Simulation summary

Within HSE06, N substituting for O near the a-Al₂O₃/a-InGa₃Zn₂O₈ interface (within non-crystalline InGa₃Zn₂O₈, 6.3 Å from interface no. 1) (remark: one site in one model; a metastable level; the glass itself may hold the carrier; this method missed its lab check) is found to have an E(+1/0) − E_V, with E_V of amorphous InGa₃Zn₂O₈ of 2.35 eV and an E(0/-1) − E_V, with E_V of amorphous InGa₃Zn₂O₈ of 1.99 eV.
interstitial O near the interface of amorphous HfO2 on amorphous InGa3Zn2O8 (0.1 Å into the amorphous HfO2 from interface 2, bonded to 1 Hf + 2 O at charge +2, bonded to 2 Hf + 1 In at charge -2) was studied in r2SCAN (remark: one site in one model; one charge is only metastable; the glass itself may hold the carrier; the same calculation in HSE06 missed its lab check), where its E(+1/0) − E_V, with E_V of amorphous InGa₃Zn₂O₈ equals -0.23 eV.